With r²SCAN, we obtain for SnTi₂CaO₆ (space group Amm2, No. 38) a bulk modulus B of 95 GPa.
With r²SCAN+rVV10, we obtain for La₁₀Se₁₉ (space group P4₂/n, No. 86) a bulk modulus B of 70 GPa.